YZn4Ag [F-43m] / vdW-DF3-opt1 / volume 16.7 Å³ per atom
YCuSn [P4/nmm, No. 129] / HSE06 / calculated band-gap energy 0.00 eV
Mo₂AuC [R3̄m, No. 166] / r2SCAN / volume 14.0 Å³ per atom
PtSSe [P3̄m1, No. 164] / r²SCAN+D3(BJ) / enthalpy of formation -0.47 eV atom⁻¹
Cd₆SeTe₅ [P4̄m2, No. 115] / WC / calculated band-gap energy 0.62 eV
LiCa₂AgCl₆ [R3, No. 146] / PBEsol / calculated band-gap energy 3.64 eV
AlGa₂P₂Sb [Cm, No. 8] / LDA / calculated band-gap energy 0.71 eV
MoGeO₂ [R3̄m, No. 166], -3% uniaxial deformation along [112̄0] / rMS-RPBEl / calculated band-gap energy 0.00 eV
CaLu₂AlO [P4/mmm, No. 123] / HSE12s / bulk modulus 76 GPa
AuAs [Cmcm], on the lattice of AuSb / r2SCAN (remark: without LO-TO splitting) / ω_max(Γ) 147 1/cm
HfMo₃C₂N₂ [P3̄m1, No. 164], lattice fixed to that of NbMo₃C₂N₂ / optB88-vdW / calculated band-gap energy 0.00 eV
TiAuIn [F4̄3m, No. 216] / PET-OMAD-S+D3(BJ) (machine-learned potential) / enthalpy of formation -0.26 eV atom⁻¹